DFT results

single Co atom adsorbed on Ta(110) by RPBE (remark: the same calculation in r2SCAN+rVV10 missed its lab check on metal adatoms; functionals disagree on its spin) → adsorption energy referenced to the isolated gas-phase atom (negative if bound) -4.390 eV
a free-standing (001) film of 6 cation layers cut from polar orthorhombic (Pca21) ZrO2, polar axis c, with 1 × (NH2⁻ added on the positive face and H⁺ added on the negative face) per 27 Å² cell by r2SCAN on r2SCAN+rVV10 geometries (remark: not checked against measurements) → surface energy σ (mean of both faces, relative to the crystal and free NH3 at 0 K) 1.41 J m⁻², energy with respect to the bulk monoclinic (P21/c) phase and isolated NH$_3$ at 0 K 440.5 meV per cation, polymorph energy of the bulk from which the slab was cut, measured from the monoclinic (P21/c) bulk 50.0 meV per cation
amorphous In-Ga-Zn oxide (In:Ga:Zn = 2:2:1), O atom (bonded to 2 In and 1 Zn; 3.06 Å from the defect) at interstitial H (charge -1; as H on metal; nearest metals Zn at 1.6 Å, In at 2.3 Å, In at 2.6 Å, Ga at 3.4 Å and In at 3.6 Å) by HSE06 on r2SCAN geometries (remark: such values missed their lab check; a learned potential made the glass; usually not the lowest form at this charge) → C_Q (e²qQ/h) of ¹⁷O 3.98 MHz
[Cu(C$_3$H$_4$N$_2$)(H$_2$O)$_3$]⁺(aq), roughly seesaw, singlet, ligand bound by 1 ring N, protonated at ring N; ligand, in any protonation state: pyrazole by ωB97M-V/SMD//B3LYP-D4 with no outer waters → IAO charge on Cu 0.72 e, intrinsic atomic orbital charge on the pyrazole ligand 0.10 e, ⟨q$_{IAO}$⟩ of the H₂O ligands 0.06 e, partial charge on the most positive H atom from intrinsic atomic orbital analysis 0.437 e
monoclinic HfO2 (P21/c), vacancy of Hf, charge -1, spin 1/2, about C1 symmetry, nucleus: O with 2 Hf at 1.91 to 1.96 Å, 2.55 Å from the atom with the most spin by DD-PBE0 on HSE06 geometries (remark: the state is in doubt) → ¹⁷O A$_{iso}$ -5.74 MHz, axial component of the ¹⁷O hyperfine tensor, (A∥ − A$_{iso}$)/2 -4.29 MHz, ¹⁷O nuclear quadrupole coupling e²Qq/h 1.31 MHz, spin density integrated over the atom's Voronoi cell 0.023 electrons
reaction H2* + F* → HF* + H* on Si-terminated C49-TiSi2(021) (axes a < c < b) by optB88-vdW//rev-vdW-DF2 (remark: not checked against measurements) → ΔE$_r$ (each adsorbed species calculated separately) 0.80 eV
indium gallium zinc oxide (P2/m, no. 10), H interstitial adjacent to a Ga vacancy, ordered cation arrangement, net magnetization 1 μB (q = +1), 0 μB (q = 0) by HISS + one-dimensional multiphonon theory with HSE06 coupling (remark: one charge is never the lowest (negative U); other routes probably dominate; such values missed their lab check badly, and real capture can be far faster) → direct multiphonon electron capture cross-section at 300 K, charge state +1 2.5e-18 cm²
initially bare α-quartz SiO2(0001), closed by siloxane bridges, after adsorbing 3.5 HBr per nm², 1.44 nm² cell by RPBE//r2SCAN+rVV10 (remark: a rebuilt layer, which a real surface needn't reach) → ΔV$_{vac}$ relative to the unmodified surface, referenced to the bulk-like potential in the slab interior -0.54 eV
S substituting for Ni at the coincidence interface of NiAl(110) with bcc Ta(110), areal solute density 1/0.70 nm⁻², commensurate 2:3 surface cells, θ = 0°, ε(Ta) = 0.1%, 0.1% by RPBE (remark: the same calculation in r2SCAN missed its lab check; an idealized interface, with no sites tried inside the Ta; the conductor would break within itself first) → Rice-Wang change in work of separation per solute atom, solute on the NiAl fracture surface (negative if embrittling) -0.97 eV
Pt(111)/wz-GaN(0001)/Pt(111) heterostructure under short-circuit conditions, 8 cation planes thick, fcc Pt strained to fit the film, abrupt single-domain model, at the interface that the polarization points toward by r2SCAN+rVV10 (remark: not checked against measurements) → areal number density of film Ga to electrode Pt contacts 19.0 per nm², minimum Ga(film)–Pt(electrode) interatomic distance d$_{min}$ 2.47 Å, average Ga–Pt contact length (Ga in the film, Pt in the electrode) 2.65 Å
the aqueous cleavage of the Si-H bond of Si(GeH3)(OH)2-H (a cluster model of SiGe) by OH⁻, 3 further explicit waters, etchant at 1 mol/L, associative path by PBE0-D3(BJ)/SMD//B3LYP-D4 (remark: this method missed its lab check) → Gibbs energy of activation at 25 °C taken as the largest increase from the reactants or any preceding minimum 53.6 kJ/mol, log10 of the reaction rate per bond in 1/s from the Eyring equation at 25 °C with 1 M etchant 3.4
ruthenium monoaluminide (Pm$\bar{3}$m, no. 221), Nb_Ru at the (112) APB, displacement vector 1/2[11$\bar{1}$], after lateral displacement from the ideal structure by r2SCAN (remark: not checked against measurements) → segregation energy at the site closest to the fault plane (negative = bound) -0.976 eV
β-Si$_3$N$_4$(0001) with 6.0 OH/nm² and 6.0 NH/nm², reaction O-H* + SiMe2(NMe2)2 → O-SiMe2(NMe2)* + HNMe2 (SiMe2(NMe2)2 = bis(dimethylamino)dimethylsilane), cell footprint 1.50 nm², gas pressure set to 10 Pa by transition-state theory on rev-vdW-DF2//r2SCAN+rVV10 (remark: this method missed its lab check on sticking probabilities; a lower path may exist; the slab has a lower form) → Arrhenius activation energy referenced to the adsorbed state at 250 °C 0.91 eV, lg(k/s⁻¹) for the reaction starting from the adsorbed state, 250 °C 2.7, log10(k_−1/s⁻¹) for the reverse step at 250 °C -6.3, log10 of the fraction of impinging molecules that react at 250 °C -7.4
tetragonal barium titanium oxide, Fe at the Ba position by HSE06 (remark: the perfect host is probably unstable at 0 K; this charge state isn't settled) → nearest-neighbour Fe–O distance, charge state +2 1.80 Å, distance of the Fe atom from the lattice site, charge +2 1.36 Å, nearest-neighbour Fe–O distance, charge state +1 1.84 Å, distance of the Fe atom from the lattice site, charge +1 1.46 Å, nearest-neighbour Fe–O distance, charge state 0 2.03 Å, distance of the Fe atom from the lattice site, charge 0 1.17 Å
elementary step Mo(NH)(OH)Cl$_2$* → Mo(OH)Cl$_2$* + NH* on the Mo/N termination of β-Mo$_2$N(001) by r2SCAN+rVV10//rev-vdW-DF2 (remark: this method puts whole depositions too far uphill; the program warned about an electronic state) → ΔE$_r$ (each adsorbed species calculated separately) 0.50 eV
NH$_2$ adsorbed on W(110), simulation cell of 1.14 nm² in the surface plane by RPBE//rev-vdW-DF2 → average formation energy per adsorbate with respect to NH$_3$ and H$_2$ gases, 0.9 adsorbates/nm² -0.85 eV, average formation energy per adsorbate with respect to NH$_3$ and H$_2$ gases, 3.5 adsorbates/nm² -0.81 eV, average formation energy per adsorbate with respect to NH$_3$ and H$_2$ gases, 5.3 adsorbates/nm² -0.79 eV, average formation energy per adsorbate with respect to NH$_3$ and H$_2$ gases, 7.0 adsorbates/nm² -0.77 eV, average formation energy per adsorbate with respect to NH$_3$ and H$_2$ gases, 7.9 adsorbates/nm² -0.65 eV, average formation energy per adsorbate with respect to NH$_3$ and H$_2$ gases, 8.8 adsorbates/nm² -0.53 eV